First-principles data

When an O atom (neighbours Ga at 1.83 Å (which has 4 O), Ga at 1.83 Å (4 O), In at 2.27 Å (6 O)) in a-In-Ga-O (cation ratio In:Ga = 1:1) (undefected host, quenched structure no. 3, broadening width 1 eV, energies corrected to reproduce the experimental peak in ZnO) is calculated with r2SCAN with a full core hole (remark: not checked against measurements; a learned potential made the glass), the X-ray absorption cross-section σ at O K-edge peak 1 of 3 is 1.03 Mb, the O K-edge absorption cross section at the 2nd of 3 peaks is 0.79 Mb and the O K-edge absorption cross section at the 3rd of 3 peaks is 0.85 Mb.
We ran HSE06 on r2SCAN geometries on an O atom (bonded to 3 In and 1 Zn; 2.57 Å from the defect) at interstitial H (charge +1; as a hydroxyl; nearest metals In at 2.6 Å, In at 2.6 Å, In at 2.7 Å, Ga at 2.8 Å and Ga at 2.9 Å) in amorphous In-Ga-Zn-O (In:Ga:Zn = 3:1:2) (remark: such values missed their lab check; a learned potential made the glass; the sign means little, as η is near 1) and found that its nuclear quadrupole coupling constant C_Q of ¹⁷O is 2.79 MHz.
We ran r2SCAN+rVV10 on one Ru atom on unsupported monolayer h-BN with a hole formed by removing one N and its three neighbours, its 6 rim atoms each bonded to one H (remark: this method missed its lab check) and found that its ETS − E_free atom for penetration through the sheet is -0.03 eV, its ΔETS for passing through the sheet (ref. bulk Ru) is 6.64 eV and its energy relative to an adatom on the pristine sheet at the transition state for passing through is 0.85 eV.
We ran ωB97X-D3(BJ) on gaseous CHFI2⁺ (doublet, rearranged, cation of: fluorodiiodomethane) and found that its distance between the carbon and hydrogen atoms is 1.088 Å, its distance between the carbon and fluorine atoms is 1.318 Å and its shortest C–I interatomic distance is 2.129 Å.
When gaseous SnCl2(NMe2)2⁺ (doublet, cation of: dichlorobis(dimethylamido)tin) is calculated with ωB97X-D3(BJ), the θ_N-Sn-N is 104 deg.
We ran ωB97M-V/SMD//B3LYP-D4 with 12 explicit outer waters plus a DLPNO-CCSD(T) correction found without them on the acid–base equilibrium C4H3O4⁻ ⇌ H⁺ + C4H2O4²⁻ in aqueous medium (ligand, in any protonation state: maleate) (remark: the method's mean absolute error on like measurements is 1.0 log units) and found that its acid dissociation constant (pKa) at 25 °C is 5.1.
We ran rev-vdW-DF2//r2SCAN+rVV10 on XeF2 adsorbate on OH/NH-terminated β-Si3N4(0001) (6.0 OH nm⁻², 6.0 NH nm⁻²) (coverage 0.67 per nm², reacted: split into Xe (unbound), F (on Si) and F (unbound), 2 Xe-F bonds opened) (remark: not checked against measurements; the surface is metastable, as it has a lower form; other products may be lower) and found that its reactive chemisorption energy, gas-phase reference (negative = exothermic) is -1.53 eV.
When Ag hopping between interstitial positions in HfZrO4 (Pc) (an ordered alloy, path: the lowest for long-range travel along one line, charge +2) is calculated with DFT-r2SCAN (remark: a rival form or path lies close; the supercell may bias an open shell's anisotropy; not checked against measurements), the Em(ΔV/V0 = -1.5%, hydrostatic strain) is 1.743 eV, the Em(ΔV/V0 = +1.5%, hydrostatic strain) is 1.589 eV, the migration energy at -2% biaxial strain in the (001) plane is 1.858 eV, the migration energy at +2% biaxial strain in the (001) plane is 1.550 eV, the migration energy at -1% strain under uniaxial stress along [100] is 1.736 eV and the migration energy at +1% strain under uniaxial stress along [100] is 1.599 eV.
When the aqueous conversion of [Ce(OH)3(H2O)3] (distorted octahedral, doublet) to [Ce(OH)3(H2O)] (tetrahedral, doublet) (balanced by liquid water) is calculated with ωB97M-V/SMD//B3LYP-D4 with no outer waters (remark: not checked against measurements), the ΔG⦵ at 25 °C is 4.3 kJ/mol.
We ran r2SCAN+rVV10//rev-vdW-DF2 on the reaction O2* → 2 O* on Ir(111) precovered with 5.8 O per nm² (1.03 nm² cell) (remark: the same calculation in rev-vdW-DF2 missed its lab check on clean surfaces' barriers) and found that its reaction barrier measured from the adsorbed reactant is 0.22 eV, its reverse Ea relative to isolated adsorbed products is 2.29 eV and its ETS(covered) − ETS(clean), both relative to the gas phase is 0.24 eV.
When the reaction [C4H10O3Si]H* + Ru(EtCp)2 → [C4H10O3Si]Ru(EtCp)* + EtCpH (Ru(EtCp)2 = bis(ethylcyclopentadienyl)ruthenium) at a full inhibitor layer of butyltrihydroxysilane (bound by Si(nBu)(OH)3 → SiC4H11O3* + H*; 2.8 per nm²), less one molecule per cell, on methylated amorphous SiO2 with 2.8 Si-CH3/nm² and 1.4 OH/nm² (model of SiOCH) (in-plane cell area 1.45 nm², pressure of the gas 10 Pa) is calculated with transition-state theory on r2SCAN+rVV10 (remark: not checked against measurements; one patch of a glass that a learned potential made; the separated products may be too high; the slab may have a lower form; with estimated vibrations), the kB T² d ln k_des/dT for the gaseous product at 250 °C is 1.24 eV, the log10 of the attempt frequency for desorption of the volatile product in s⁻¹ at 250 °C is 19.2 and the lg(k_des/s⁻¹) for gaseous product desorption, T = 250 °C is 7.3.
When the reaction MoCl5 → MoCl4* + Cl* at a full inhibitor layer of butylamine (bound by BuNH2 → C4H10N* + ½ H2; 6.1 per nm²), less one molecule per cell, on clean (110) facet of W (in-plane cell area 1.48 nm², pressure of the gas 10 Pa) is calculated with transition-state theory on rev-vdW-DF2//r2SCAN+rVV10 (remark: not checked against measurements; from a constrained structure, not a true saddle; other bonds change too; the adsorbed precursor is ionized, so this holds only at about one per cell; the inhibitors move aside, over an unknown barrier; the top may be a constrained point on the way into the layer; with estimated vibrations), the log10 of the site-normalised net rate (s⁻¹) at 250 °C, parallel reactions not considered is 0.2, the log10 of the site-normalised net rate (s⁻¹) at 400 °C, parallel reactions not considered is 0.3 and the log10 of the site-normalised net rate (s⁻¹) at 550 °C, parallel reactions not considered is 0.1.
When the gas-phase dissociative electron attachment e⁻ + SiMe3(nPr) → SiMe3 + nPr⁻ is calculated with PBE0-D3(BJ)//ωB97X-D3(BJ) (remark: not checked against measurements), the thermochemical threshold at 0 K is 3.79 eV.
We ran rev-vdW-DF2 on Hf in place of one Si atom 1.9 Å below the Si-terminated PtSi(011) surface (axes b < a < c) and found that its height of the hafnium atom over the uppermost atoms of the pristine surface is -1.97 Å, its Hf displacement from the ideal lattice site is 0.47 Å, its Hf–Pt NN distance is 2.61 Å, its Hf–Si NN distance is 2.89 Å, its Bader net atomic charge Q(Hf) is 1.71 e and its largest atomic displacement in the host lattice is 0.89 Å.
When a parallel bilayer of H-MoTe2 sliding from AbA BcB to AbA CaC stacking (at +4% biaxial strain, sites lettered from the bottom, anions in capitals) is calculated with r2SCAN+rVV10 (remark: this method missed its lab check), the domain wall width w_shear (FK model) is 3.04 nm.
When randomly located silicon vacancy defects (V_Si) in NbSi2 (P6_222) (concentration 9% on the silicon sublattice, 5.8 per 100 sites overall, frozen ions, orientationally averaged) is calculated with PBEsol + Kubo-Greenwood (remark: not checked against measurements), the residual (zero-temperature) resistivity is 174 μΩ-cm and the concentration-normalised residual resistivity of the defects is 30 μΩ cm per % of sites.